zincblende aluminum monophosphide, copper dopant on an aluminum site (Cu_Al) by HSE06 -> distance from the Cu atom to its nearest neighbour, P (charge 0) 2.30 Å, displacement of the Cu atom from the lattice site (charge 0) 0.09 Å, distance from the Cu atom to its nearest neighbour, P (charge -2) 2.31 Å, displacement of the Cu atom from the lattice site (charge -2) 0.01 Å